Crystal & Space group & System & Functional & Remark & Result \\
\hline
reaction Ir(MeCp)(cod)* + O* → Ir(cyclo[CCH2CH2CHCHCH2CH2CH])(MeCp)* + OH* on Ir(211) precovered with 7.7 O per nm² & - & 1.82 nm² cell, cod: 1,5-cyclooctadiene & harmonic transition-state theory on rev-vdW-DF2 & this method missed its lab check on clean surfaces' barriers; an adsorbed state may be short-lived; may be too fast, as any rise to the separated fragments isn't counted & base-10 logarithm of the per-site forward rate constant in s⁻¹ at 200 °C and unit coverages -0.7; base-10 logarithm of the per-site forward rate constant in s⁻¹ at 300 °C and unit coverages 1.7; base-10 logarithm of the per-site forward rate constant in s⁻¹ at 400 °C and unit coverages 3.4 \\
bilayer of GaSe-type GaInS2 (S-Ga-In-S from the bottom) on ZrS2 with its upper layer shifted 5/12 of the cell's long diagonal from AbC CbbC stacking & - & sites lettered bottom to top, anions in capitals, strained to a common lattice, AbC AccA at 1/3 & r²SCAN+rVV10 & not checked against measurements & energy relative to AbC AccA stacking 9.32 meV per unit cell; interlayer gap Δz between the interfacial atomic planes 3.144 Å; electrostatic potential offset between vacuum plateaus (top minus bottom) -393.9 mV \\
alpha-quartz SiO2 & P3221 & Ge on Si's site next to N on O's site, in its lowest form at each charge & HSE06 & the supercell may bias an open shell's anisotropy; its two charges lie on unlike sites or axes; not checked against measurements & CTL (+1/0) referenced to the valence band edge, cell volume changed hydrostatically by -1.5% 1.173 eV; CTL (+1/0) referenced to the valence band edge, cell volume changed hydrostatically by +1.5% 1.171 eV; (+1/0) charge transition level above the VBM at -2% biaxial strain in the (001) plane 1.201 eV; (+1/0) charge transition level above the VBM at +2% biaxial strain in the (001) plane 1.140 eV; ε(+1/0) − E$_{VBM}$ for the lowest-energy orientation under [100] uniaxial stress at -1% strain 1.182 eV; ε(+1/0) − E$_{VBM}$ for the lowest-energy orientation under [100] uniaxial stress at +1% strain 1.161 eV \\
clean MgO(100) & - & band of the C-H stretch of CH3 bonded to N (the 2nd highest in wavenumber of 3 such; 2 modes per cell) at the reacting site after the step SiMe3(NMe2) → SiMe3* + NMe2*, 1.4 nm² supercell & rev-vdW-DF2 & the product may have lower forms & avg. bond length (stretching bonds) 1.119 Å \\
amorphous mixed oxide of indium, gallium and zinc in the atomic proportions 2:1:3 & - & Zn atom (bonded to 4 O; 2.64 Å from the defect) at interstitial H (charge -1; as a hydroxyl; nearest metals Zn at 2.5 Å, In at 2.5 Å, Zn at 2.5 Å, Zn at 2.6 Å and In at 2.7 Å) & HSE06 on r²SCAN geometries & such values missed their lab check; a learned potential made the glass; it may ionize in a larger cell; metals trap two of the electrons, and in HSE06 such forms are almost never as stable as charge +1 & ⁶⁷Zn quadrupolar coupling constant C_Q 18.5 MHz \\
reconstruction of the clean β-phase Si$_3$N$_4$ (0001) face, decorated with 18.7 hydrogen adatoms per nm² & - & reaction H(g) → H(surface), surface unit cell of 1.50 nm² & HSE06//r²SCAN+rVV10 & not checked against measurements; a rebuilt layer, which a real surface needn't reach; its edge-sharing tetrahedra may be unusually reactive & avg. reaction energy, zero to current coverage -3.01 eV \\
ordered Hf$_{0.5}$Zr$_{0.5}$O$_2$ & Pc, no. 7 & gallium-on-hafnium substitution complexed with a tantalum-on-hafnium substitution, polar o-phase, (001) planes stacked Hf/Zr/Hf/Zr, q = 0 & r²SCAN & such values missed their lab check, which had only other elements & initial-state chemical shift of the zirconium 3d binding energy for one atom 4.9 Å from the centre of the defect, referenced to the perfect lattice 0.15 eV; initial-state chemical shift of the hafnium 4f binding energy for one atom 5.5 Å from the centre of the defect, referenced to the perfect lattice -0.13 eV \\
iPrOH adsorbed on GaN(0001), with OH on three in four of the top Ga atoms and H2O on the rest & - & 0.95 intact molecules per nm² & rev-vdW-DF2//r²SCAN+rVV10 & not checked against measurements; the slab has an unscreened polarization field; the surface is metastable, as it has a lower form & ΔE$_{ads}$ (negative means binding) -0.85 eV \\